compound; space group; functional; remark; enthalpy of mixing ΔH_mix from the Pm-3n end members Mo3Sn and Mo3Pt [meV/atom]
Mo6PtSn; Pm-3; HSE12s; doubtful: it includes the strain energy of another functional's geometry; -14.01